DFT (r2SCAN) predicts that NiB₄ in R-3m (+1% biaxial strain in the (0001) plane) has a cell volume per atom of 7.4 Å³ per atom.

hybrid DFT (HSE06) predicts that RbAlTe2 in C2/c has a calculated min. direct gap of 3.108 eV.